Calculated properties

With HSE, we obtain for La3Ca2Sb3O14 (R-3m) a computed Eg of 4.29 eV.
With r²SCAN, we obtain for BiAu6Ba12 (Im-3) a computed Eg of 0.00 eV.
With r²SCAN, we obtain for Zn4Ni9Sr (I4/mcm) a computed Eg of 0.00 eV.
Calculations on Tl2Mn2O7 (Fd-3m) with HSE yield a computed Eg of 1.19 eV. When it is measured, the optical gap is 1.6 eV (pyrochlore, 295 K, approximate, from onset of optical conductivity, reflectivity Kramers-Kronig analysis).
With HSE, we obtain for PtHgSr3O6 (R-3c) a computed Eg of 2.49 eV.
With HSE, we obtain for B-type terbium disilicate (remark: 4f levels left out) a computed Eg of 6.45 eV.
Calculations on Rb3Bi2Br3Cl6 (P321) with HSE yield a computed Eg of 3.69 eV.
With HSE, we obtain for MoInF6 (C2/m) a computed Eg of 3.32 eV.
Calculations on CoNaHP2O7 (P1) with HSE yield a computed Eg of 5.03 eV.
With r²SCAN+U+rVV10, we obtain for LiTlMn2Br6 (C2/c) a computed Eg of 3.86 eV.
With HSE, we obtain for TiGaRb2Cl6 (C2/m) a computed Eg of 2.79 eV.
With HSE, we obtain for C6H6N2O5 (P-1) a computed Eg of 3.85 eV.